Zn2SnO4 (P4122), interstitial As / r2SCAN meta-GGA (remark: the guest may have taken a host atom's site) / Q_Bader(As), q = +5 2.82 e